First-principles data

V-doped Si (Fd-3m, 3.12 at.% substitutional V, 1.5×10²¹ cm⁻³), neutral dopants arranged periodically, fixed undoped r2SCAN cell, without spin-orbit interaction
functional: DFT-r2SCAN
remark: not checked against measurements; its carriers are neither clearly free nor bound; the valence band edge is ill-defined
mean energy of the minority-spin V d level in the valence band (above the valence band edge): -0.31 eV
bottom of the minority-spin V d level in the valence band (above the valence band edge): -0.73 eV
top of the minority-spin V d level in the valence band (above the valence band edge): 0.01 eV
filling of the minority-spin V d level in the valence band: 67 %
share on V of the minority-spin V d level in the valence band: 29 %